{"formula": "PbZrO3", "sg": "No. 99", "case": "+1.5% equibiaxial strain in (001)", "xc": "DFT-PBEsol", "lowest zone-centre optic mode frequency (negative when imaginary) [1/cm]": -69.11}
{"formula": "LiCuIn2Se4", "sg": "No. 82", "case": "-1.2% equibiaxial strain in (001)", "xc": "PET-OMAD-S (machine-learned potential)", "lowest zone-centre optic mode frequency (negative when imaginary) [1/cm]": 54.98}